Simulation summary

- CdPd3 (I4/mmm, #139): r2SCAN meta-GGA mass per unit volume 11.29 g/cc, ΔE vs. competing phases -15 meV atom⁻¹, atomization energy per atom 3.64 eV/atom, N(EF) 0.54 per eV per atom
- Mg2O3Zn (Immm, #71): r²SCAN+rVV10 mass per unit volume 4.79 g/cc, ΔE vs. competing phases 23 meV atom⁻¹, atomization energy per atom 4.86 eV/atom
- Al6CaCu4 (P-6m2, #187): r2SCAN meta-GGA mass per unit volume 4.44 g/cc, ΔE vs. competing phases 21 meV atom⁻¹, atomization energy per atom 3.86 eV/atom, N(EF) 0.27 per eV per atom
- CeOSbZn (P4/nmm, #129): r2SCAN meta-GGA mass per unit volume 6.80 g/cc, ΔE vs. competing phases -35 meV atom⁻¹, atomization energy per atom 4.59 eV/atom, N(EF) 0.03 per eV per atom
- Au2BaGeSe4 (I222, #23): r²SCAN+rVV10 mass per unit volume 6.94 g/cc, ΔE vs. competing phases 12 meV atom⁻¹, atomization energy per atom 3.86 eV/atom
- Zn2GeTe4 (I-42m): r²SCAN+rVV10 mass per unit volume 5.60 g/cc, ΔE vs. competing phases 17 meV atom⁻¹, atomization energy per atom 2.80 eV/atom
- CaZrN2 (I41/amd): r2SCAN meta-GGA mass per unit volume 5.03 g/cc, ΔE vs. competing phases 91 meV atom⁻¹, atomization energy per atom 6.01 eV/atom
- In4Se (I4/m): r²SCAN+rVV10 mass per unit volume 7.03 g/cc, ΔE vs. competing phases 115 meV atom⁻¹, atomization energy per atom 2.80 eV/atom, N(EF) 0.38 per eV per atom